Computed values

Crystal  Case  Functional  Remark  Ga 2p3/2 core-level shift with respect to the substrate line [eV]
bare (010) β-Ga2O3  surface Ga atom (bonded to 3 O, and to Cl of the adsorbate; level with the adsorbate-free surface's top heavy atom; one of 2 alike) beside intact adsorbed HfCl4, adsorbate coverage of 0.73 per nm²  HSE06 ΔSCF on r²SCAN+rVV10 geometries  its lab check passed, but had no case like this; the surface is metastable, as it has a lower form; at best metastable, as a reacted form is lower; a bond of the surface opens  0.74